At the r2SCAN+rVV10 level, Nb4Na2O11 (C2/m) (remark: doubtful) shows an effective mass of electrons of 1.43 m0.